First-principles data

amorphous HfO2 with 2 Cl substituted for each O at 7.5 per nm², from the bare surface, recoil ejection of HfCl3 from the surface, HfCl3 launched as a whole along the outward normal, its Hf having 3 bonds to surface Cl and lying 1.39 Å below the outermost atom, 1.19 nm² surface cell, T = 0 K by r²SCAN+rVV10 on r²SCAN geometries (remark: not checked against measurements; a learned potential made the glass) => unrelaxed binding energy of HfCl3 (cost of removal as a neutral unit, all atoms fixed) 6.80 eV
2×1 reconstructed Si0.5Ge0.5(100) surface, each dimer atom bearing one H, with Cl substituted for H at a density of 4.9 per square nanometre, recoil ejection of GeCl from the surface, outward normal recoil of the whole GeCl group, 2 Ge-Ge and 1 Ge-Si bonds to the surface, Ge 2.06 Å below the highest atom, 1.22 nm² cell at 0 K by r²SCAN+rVV10 on r²SCAN geometries (remark: not checked against measurements) => unrelaxed binding energy of GeCl (cost of removal as a neutral unit, all atoms fixed) 5.36 eV
initially clean TiN(100) with 8.4 H atoms added per nm², recoil ejection of TiH from the surface, outward normal kick, whole TiH moiety, anchored by 4 Ti-N and 1 Ti-H bonds, Ti 2.78 Å below the highest atom, 0.71 nm² cell, 0 K by PBEsol on r²SCAN geometries (remark: not checked against measurements) => unrelaxed binding energy of TiH (cost of removal as a neutral unit, all atoms fixed) 9.07 eV
HCl-modified H-Si(111) (originally one H on each top Si, 5.2 HCl/nm² added), recoil ejection of H from the surface, H bonded to 1 surface Si atom and 2.27 Å lower than the highest atom, initial velocity along the outward normal, 1.15 nm² supercell, T = 0 K by RPBE on r²SCAN geometries (remark: the same calculation in r2SCAN missed its lab check on differences between elements' cohesive energies) => energy to remove a neutral H atom to infinity without relaxation 3.55 eV
reconstructed OH-terminated amorphous Al2O3 surface after OH-to-F exchange at 3.6 nm⁻², recoil ejection of AlF from the surface, whole AlF group kicked away from the surface along its normal, ligands shared with neighbours included, 4 Al-O and 1 F-Al surface bonds, Al 2.39 Å below the topmost atom, 1.11 nm² slab cell at 0 K by HSE06 on r²SCAN geometries (remark: not checked against measurements; a learned potential made the glass) => unrelaxed binding energy of AlF (cost of removal as a neutral unit, all atoms fixed) 13.73 eV
hydroxylated α-cristobalite SiO2(101) (4.9 OH/nm², as single silanols) with 0.6 HF/nm² added, recoil ejection of SiF from the surface, SiF launched as a whole along the outward normal, its Si having 3 bonds to surface O and lying 3.13 Å below the outermost atom, 1.63 nm² surface cell, T = 0 K by PBEsol on r²SCAN geometries (remark: not checked against measurements) => unrelaxed binding energy of SiF (cost of removal as a neutral unit, all atoms fixed) 16.44 eV
(111) surface of copper, initially bare, with 4.6 iodine atoms added per square nanometer, recoil ejection of I from the surface, outermost surface I, 3-fold coordinated to Cu, kicked straight out along the normal, lateral cell area 0.66 nm², 0 K by RPBE on r²SCAN geometries (remark: the same calculation in r2SCAN missed its lab check on differences between elements' cohesive energies) => energy to remove a neutral I atom to infinity without relaxation 2.15 eV
initially bare Mo(110), then modified (added H: 7.2 per nm²), recoil ejection of Mo from the surface, kick along the outward normal to the Mo atom, which has 10 Mo-Mo and 2 Mo-H bonds to the surface and lies 1.11 Å below the highest atom, 0.84 nm² cell at 0 K by r²SCAN+rVV10 on r²SCAN geometries (remark: the same calculation in r2SCAN missed its lab check on differences between elements' cohesive energies) => energy to remove a neutral Mo atom to infinity without relaxation 7.99 eV